Simulation summary

[r²SCAN+rVV10] Ca2AuSb (space group P4/mmm): shortest Ca–Au bond length = 3.22 Å, shortest Ca–Sb bond length = 3.22 Å
[r²SCAN+rVV10] Rb3AgPu2Se6 (space group C2/m): shortest Pu–Se bond length = 2.84 Å, shortest Ag–Se bond length = 2.91 Å, shortest Rb–Se bond length = 3.37 Å
[r2SCAN] ScZrPdAu (space group F-43m): shortest Sc–Au bond length = 2.91 Å, shortest Sc–Pd bond length = 2.91 Å, shortest Zr–Pd bond length = 2.91 Å
[r2SCAN] ErRh3B2 (space group P6/mmm): shortest Rh–B bond length = 2.20 Å, shortest Er–B bond length = 3.10 Å
[r²SCAN+rVV10] C9H13ClN2O6 (space group P2_1): shortest H–Cl bond length = 2.06 Å
[r²SCAN+U] FeTiV4O12 (space group C2): shortest V–O bond length = 1.68 Å, shortest Ti–O bond length = 1.90 Å, shortest Fe–O bond length = 2.09 Å
[r2SCAN] Mn5Rh6In (space group Immm): shortest Mn–Rh bond length = 2.61 Å, shortest Rh–In bond length = 2.69 Å
[r2SCAN] Hf2TiPd4P4 (space group Pm): shortest Pd–P bond length = 2.38 Å, shortest Ti–P bond length = 2.45 Å, shortest Hf–P bond length = 2.63 Å
[r2SCAN] V2ZnC MAX phase: shortest V–C bond length = 2.00 Å, shortest V–Zn bond length = 2.73 Å
[r²SCAN+U] AcFeTcO6 (space group P312): shortest Tc–O bond length = 1.91 Å, shortest Fe–O bond length = 2.00 Å, shortest Ac–O bond length = 2.54 Å
[r2SCAN] LaNi2Ge3 (space group I4/mmm): shortest Ni–Ge bond length = 2.37 Å, shortest La–Ge bond length = 3.15 Å
[r2SCAN] Au5Zn5Ga2 (space group P-1): shortest Au–Ga bond length = 2.60 Å, shortest Au–Zn bond length = 2.64 Å
[r²SCAN+rVV10] Na4PuSb3Te8 (space group R-3m): shortest Sb–Te bond length = 3.09 Å, shortest Pu–Te bond length = 3.13 Å, shortest Na–Te bond length = 3.19 Å
[r2SCAN] Sc2CuAu (space group Fm-3m): shortest Sc–Au bond length = 2.87 Å, shortest Sc–Cu bond length = 2.87 Å
[r²SCAN+rVV10] Rb2SrYbAs2 (space group P-4m2): shortest Sr–As bond length = 3.02 Å, shortest Yb–As bond length = 3.02 Å, shortest Rb–As bond length = 3.45 Å
[r²SCAN+rVV10] La4Cu3Sb8 (space group P-4m2): shortest Cu–Sb bond length = 2.55 Å, smallest antimony–antimony separation d_min = 3.10 Å, shortest La–Cu bond length = 3.22 Å, shortest La–Sb bond length = 3.27 Å
[r2SCAN] ScHf2Zr7 (space group Immm): shortest Hf–Zr bond length = 2.83 Å, shortest Sc–Zr bond length = 3.02 Å, smallest zirconium–zirconium separation d_min = 3.11 Å
[r2SCAN] NaMg2RuH7 (space group P63/mmc): shortest Ru–H bond length = 1.68 Å, shortest Mg–H bond length = 2.04 Å, shortest Na–H bond length = 2.34 Å
[r²SCAN+rVV10] Rb2NpS2Cl2 (space group I4/mmm): shortest Np–S bond length = 2.61 Å, shortest Np–Cl bond length = 2.74 Å, shortest Rb–Cl bond length = 3.25 Å
[r2SCAN] AcRh(AsO4)2 (space group C2/m): shortest As–O bond length = 1.66 Å, shortest Rh–O bond length = 2.00 Å, shortest Ac–O bond length = 2.58 Å
[r2SCAN] La6Pt3Ag (space group P2_1/m): shortest La–Pt bond length = 2.90 Å, shortest La–Ag bond length = 3.23 Å
[r²SCAN+rVV10] BaScMgBi2 (space group I-4m2): shortest Mg–Bi bond length = 2.96 Å, shortest Sc–Bi bond length = 2.96 Å, shortest Ba–Bi bond length = 3.78 Å
[r2SCAN] Fe2Ni6Rh (space group C2/m): smallest nickel–nickel separation d_min = 2.44 Å, shortest Fe–Ni bond length = 2.45 Å, shortest Ni–Rh bond length = 2.53 Å
[r²SCAN+rVV10] K2BeTe2 (space group Ibam): shortest Be–Te bond length = 2.51 Å, shortest K–Be bond length = 3.44 Å
[r2SCAN] SrCuAuGe2 (space group I-4m2): smallest germanium–germanium separation d_min = 2.53 Å, shortest Au–Ge bond length = 2.57 Å, shortest Cu–Ge bond length = 2.57 Å, shortest Sr–Ge bond length = 3.34 Å
[r²SCAN+rVV10] C10H12ClN3O (space group P-1): shortest H–N bond length = 1.02 Å, shortest C–H bond length = 1.08 Å, shortest C–O bond length = 1.23 Å, shortest C–N bond length = 1.32 Å, smallest carbon–carbon separation d_min = 1.39 Å, shortest H–Cl bond length = 2.09 Å
[r²SCAN+rVV10] BaNiSn (space group C2/m): shortest Ni–Sn bond length = 2.58 Å, shortest Ba–Ni bond length = 3.08 Å
[r2SCAN] Be3AlH9 (space group Cc): shortest Be–H bond length = 1.41 Å, shortest Al–H bond length = 1.69 Å
[r2SCAN] BaSeO3 (barium selenite) (space group R3c): shortest Se–O bond length = 1.72 Å, shortest Ba–O bond length = 2.74 Å
[r2SCAN] NaTlTcF6 (space group P-31c): shortest Tc–F bond length = 1.95 Å, shortest Na–F bond length = 2.30 Å, shortest Tl–F bond length = 2.78 Å
[r2SCAN] AgNi2VS4 (space group P-42m): shortest V–S bond length = 2.21 Å, shortest Ni–S bond length = 2.22 Å, shortest Ag–S bond length = 2.55 Å
[r2SCAN] Pd8GaTe2 (space group C2/m): shortest Pd–Ga bond length = 2.56 Å, shortest Pd–Te bond length = 2.63 Å